DFT results

When a neutral Sc vacancy (VSc) (next to 2 Sb and 4 Te) in SbSc5Te4 (I4/m) (supercell size: 30 atoms, reference: pure elements) is calculated with DFT (r2SCAN), the defect formation energy is 0.54 eV.
When neutral Cu in an interstitial position (Cu_i) in GaN (P4_2/mnm) (gallium-rich, 32 atoms/cell) is calculated with DFT (r2SCAN), the defect formation energy is 4.94 eV.
When a neutral As-on-P antisite (site 1 of 6) in Ga3Al5P6As2 (Pm) (32-atom cell, from the pure elements) is calculated with DFT (r2SCAN), the defect formation energy is 0.23 eV.
When neutral C in an interstitial position (C_i) in BiSc2Te (R3m) (supercell size: 28 atoms, reference: pure elements) is calculated with DFT (r2SCAN), the defect formation energy is 1.43 eV.
When a neutral Co vacancy (VCo) (site 2 of 3) in B8Co3Fe5 (Pm) (supercell size: 32 atoms, reference: pure elements) is calculated with DFT-PBEsol, the defect formation energy is 1.84 eV.
When a neutral Y vacancy (VY) (site 1 of 2) in HfN4Y2Zr (P2/m) (supercell size: 64 atoms, reference: pure elements) is calculated with hybrid DFT (HSE06) (remark: doubtful: it includes the strain energy of another functional's geometry), the defect formation energy is 2.79 eV.
We ran MACE-MPA-0+D3(BJ) (machine-learned potential) on a neutral Br vacancy (VBr) (site 2 of 2) in Br6Ga2Pb (R3) (supercell size: 36 atoms, reference: pure elements) and found that its defect formation energy is 2.48 eV.
We ran hybrid DFT (HSE06) on neutral H in an interstitial position (H_i) in In2NP (P3m1) (supercell size: 32 atoms, reference: pure elements) (remark: doubtful: it includes the strain energy of another functional's geometry) and found that its defect formation energy is -0.17 eV.